Calculations on MnFeIr2Co2In2 (P-4m2) (P-4m2-type order, 33% pairs of dissimilar atoms) with SevenNet-0 (machine-learned potential) yield an energy relative to the P-4m2 order with 100% unlike pairs of -1.693 meV/atom.